First-principles data

When a sulfur-on-phosphorus substitution (SP) (site 3 of 3) in In<sub>2</sub>PAs (space group P1) (sublattice concentration 1/6) is calculated with PET-MAD-S 1.6 (machine-learned potential), the substitution energy is -0.49 eV.